Computed values

At the HSE06+SOC level, conduction-band electrons in AlSiTe (R-3m) shows a max. power factor/τ (T = 300 K) of 21 ×10¹⁰ W/(m K² s), a max. power factor/τ (T = 600 K) of 59 ×10¹⁰ W/(m K² s) and a max. power factor/τ (T = 900 K) of 100 ×10¹⁰ W/(m K² s).

At the r2SCAN level, LiAg3O2 (Ibam) (temperature: 300 K) shows a median velocity of phonons carrying heat along the worst-conducting direction of 1.0 km s⁻¹ and a median lifetime of phonons carrying heat along the worst-conducting direction of 5.3 ps.